First-principles data

* MoO15Sr5Ti4 (Cmmm, #65): HSE highest Mo on-site moment magnitude within atom-centered spheres 0.95 μB
* CrIr2Zn2 (I4/mmm, #139): r²SCAN largest sphere-integrated spin magnetic moment 2.42 μB
* Ga4SiSe7 (Pc): r²SCAN+rVV10 4s-projected electron count per Ga site in the occupied bands 1.0, occupied Ga 4s band center relative to the valence band maximum -7.31 eV, 4p-projected electron count per Ga site in the occupied bands 1.7, 3p-projected electron count per Si site in the occupied bands 2.0, 4p-projected electron count per Se site in the occupied bands 4.4, occupied Se 4p band center relative to the valence band maximum -2.75 eV
* CuS2Sc4 (Cmcm, #63): r²SCAN mean Bader basin volume V_Bader of Sc 13.2 Å^3, mean Bader basin volume V_Bader of Cu 31.8 Å^3, mean Bader basin volume V_Bader of S 24.6 Å^3
* Sr2RhC2 (P-3m1): r²SCAN nearest-neighbour spacing d(C–C) 1.30 Å, shortest Rh–C bond length 2.01 Å, shortest Sr–C bond length 2.82 Å
* Cd2Cs3F9Na (P-3m1, #164): HSE calculated Eg 0.00 eV
* ClGeLaO3 (C2/m, #12): r²SCAN shifted to the HSE06 gap principal refractive index at 589 nm (axis close to the bc-plane normal) 1.88, index of refraction at 589 nm for light polarized 4° from the c-axis 1.90, nb(589 nm) 1.92
* CrCu2FeO4 (P-3m1, #164): r²SCAN+U main component Vzz of the EFG tensor at Cr 2.14 ×10²¹ V/m², Cr-site field-gradient asymmetry parameter 0.00, unsigned quadrupole coupling constant (QCC) of Cr 7.78 MHz, highest nuclear quadrupole resonance frequency of chromium 3.89 MHz